First-principles data

| crystal | system | functional | remark | result |
|---|---|---|---|---|
| bcc W(110) / C2/m CuAl(010) junction | stacking from bottom to top, 19:2 coincidence cell, strain ≤ 0.4%, close-packed rows rotated by 2° from one crystal to the next | r2SCAN meta-GGA | this method missed its lab check; an idealized interface | W$_{a}$ for CuAl over W 3.80 J/m^2 |
| fcc-Rh(111)/bcc-W(110) (4 ML)/fcc-Rh(111) junction | stack listed bottom to top, 6:5:6 surface unit cells, maximum strain 2.6%, twist between close-packed rows of successive crystals 19° then 19°, leads twinned | RPBE | the same calculation in r2SCAN missed its lab check; an idealized interface | work of adhesion W$_{ad}$ at the W/upper Rh interface 4.50 J/m^2 |
| junction of (001)-oriented rock-salt TiN with (111)-oriented face-centered cubic rhodium | stacking from bottom to top, 11:16 coincidence cell, strain ≤ 1.2%, close-packed rows rotated by 4° from one crystal to the next | RPBE | the same calculation in r2SCAN missed its lab check; an idealized interface | adhesion work W$_{a}$ of Rh on underlying TiN 1.38 J/m^2 |
| fcc Cu(111) / Ta-terminated CuAl2-type Ta2Si(110) junction | stacking from bottom to top, 4:1 coincidence cell, strain ≤ 0.2%, close-packed rows rotated by 29° from one crystal to the next | DFT (PBEsol) | the same calculation in r2SCAN missed its lab check; an idealized interface; a lower structure may exist | W$_{a}$ for Ta$_{2}$Si over Cu 2.96 J/m^2 |
| coincidence interface of Ru(0001) with Ta-terminated WC-type TaN(0001) | 16:13 supercell match, relative rotation 13.9°, with the strain (2.2% and 2.2%) applied to TaN | RPBE | the same calculation in r2SCAN missed its lab check; an idealized interface | work of adhesion 4.86 J/m^2 |
| coincidence interface of NiAl(110) with Al-terminated α-Al2O3(0001) | 8:5 supercell match, relative rotation 0°, with the strain (-1.8% and -3.7%) applied to Al$_{2}$O$_{3}$ | DFT (PBEsol) | the same calculation in r2SCAN missed its lab check; an idealized interface; the partner is strained, as a thick film wouldn't be; a lower structure may exist; the conductor's atoms have changed the termination | work of adhesion 2.06 J/m^2 |
| fcc Cu(111) / Al3W-terminated P6322 Al5W(10-10) junction | stacking from bottom to top, 8:1 coincidence cell, strain ≤ 1.9%, close-packed rows rotated by 8° from one crystal to the next | r2SCAN meta-GGA | this method missed its lab check; an idealized interface | W$_{a}$ for Al$_{5}$W over Cu 2.87 J/m^2 |